## TbPdBi (space group F-43m)
PBE results
remark: 4f levels left out
calculated bandgap: 0.00 eV